Simulation summary

crystal & space group & case & functional & density of states N(E) averaged over approximately EF ± 0.2 eV [states/eV per atom] \\
\hline
TaNi2As2 & No. 164 & in the HfNi2As2 lattice & LDA & 0.507 \\